crystal	system	theory	remark	stretched Ta-C bond length in the TS geometry (bond breaking) [Å]	C–H distance in the transition state, forming bond [Å]	imaginary frequency of the transition state (magnitude, rigid slab) [cm-1]	Bader charge on the adsorbate in the transition state (net) [e]	change in forward activation energy on including zero-point energy [eV]
elementary step Ta(CH3)3Cl2(ads) + H(ads) → Ta(CH3)2Cl2(ads) + CH4(ads) on Si-terminated TaSi2(10-12) at a precoverage of 13.8 H nm⁻²	1.53 nm² cell	rev-vdW-DF2	the surface itself rearranges; the layer rearranges into a higher form than its reference, and a lower one may exist	2.36	1.49	859	-0.14	-0.01